crystal  system  theory  remark  result
bare Mo(110)  band of the C-C stretch of CH bonded to two C and two Mo (mixed with the bend of CH bonded to two C and three Mo; bend of CH bonded to two C and two Mo; one mode per cell) at the reacting site after the step Pt(MeCp)Me3 → Pt(MeCp)Me2* + Me*, 1.1 nm² cell  DFT-PBEsol  such values missed their lab check in r2SCAN+rVV10; other bonds also changed, which the equation doesn't show; the product may have lower forms  wave number (harmonic) 859 1/cm
hexagonal GaN  zinc-for-gallium substitution next to an arsenic-for-nitrogen substitution (ZnGa–AsN), charge -1, atom: As with 3 Ga at 2.24 to 2.25 Å and 1 Zn at 2.26 Å, part of the defect  PBEsol ΔSCF on r2SCAN geometries  such values missed their lab check  As 3d core-level binding energy shift relative to substitutional As on the Ga site in charge state +2 -5.43 eV